With r2SCAN, we obtain for Ti4Re2Co3Be (space group P4/mmm) a modulus of rigidity of 85 GPa and a modulus of elasticity in tension of 222 GPa.
Calculations on intermetallic MnFe5RhPt (space group P4mm) with r2SCAN yield a modulus of rigidity of 79 GPa and a modulus of elasticity in tension of 208 GPa.
Calculations on Fe8Co5B2 (space group I41/amd) with r2SCAN yield a modulus of rigidity of 125 GPa and a modulus of elasticity in tension of 311 GPa.
Calculations on intermetallic Ti4Mn3Fe5 (space group P-6m2) with r2SCAN yield a modulus of rigidity of 82 GPa and a modulus of elasticity in tension of 200 GPa.
With r2SCAN, we obtain for L12 Ni3Ge (space group Pm-3m) a modulus of rigidity of 99 GPa and a modulus of elasticity in tension of 257 GPa.
With r2SCAN, we obtain for V6C5 (vanadium carbide) (space group P3112) a modulus of rigidity of 186 GPa and a modulus of elasticity in tension of 447 GPa.
Calculations on NaLi2LuF6 (sodium lithium lutetium fluoride) (space group R3) with r2SCAN yield a modulus of rigidity of 20 GPa and a modulus of elasticity in tension of 53 GPa.
Calculations on Ta6C2N (space group P-31m) with r2SCAN yield a modulus of rigidity of 161 GPa and a modulus of elasticity in tension of 407 GPa.